Simulation summary

Ru-site Sc at an ⟨a⟩ edge dislocation of the prismatic slip system in hexagonal ruthenium (Ru) [P6₃/mmc, #194] (b = 1/3⟨11-20⟩, line direction [0001], slip plane (11̄00), one defect per 8.5 Å of dislocation line) was studied in DFT-PBEsol, where its Sc nearest-neighbour distance in bulk equals 2.68 angstrom and its net charge on the scandium atom from Löwdin population analysis, in the bulk equals 0.22 e.
Within DFT-PBEsol, scandium replacing copper at the pure edge (1/2)⟨110⟩ dislocation in cubic copper (Cu) [Fm3̄m, #225] (Burgers vector b = 1/2⟨110⟩, ξ = ⟨112⟩, glide on (111), linear defect density of 1 per 8.7 Å) is found to have a Sc nearest-neighbour distance in bulk of 2.6 angstrom and a net charge on the scandium atom from Löwdin population analysis, in the bulk of -0.15 e.
Within DFT-PBEsol, scandium replacing iridium at the pure edge (1/2)⟨110⟩ dislocation in cubic iridium (Ir) [Fm3̄m, #225] (Burgers vector b = 1/2⟨110⟩, ξ = ⟨112⟩, glide on (111), linear defect density of 1 per 9.4 Å) is found to have a nearest-neighbor distance of Sc at the dislocation core of 2.65 angstrom, a Löwdin Q(Sc), core site of 0.23 e, a core-centre distance of the minimum-energy site of 3.4 angstrom and an excess Voronoi volume of its most stable site in the clean dislocation core of 8.3 %.